Calculated properties

Compound, Case, Method, Remark, Mean hop length along the easiest endless path [Å]
added carbon atom in amorphous W₂N, mean over cells, r2SCAN on a learned potential's geometries, a learned potential made the glass, 1.3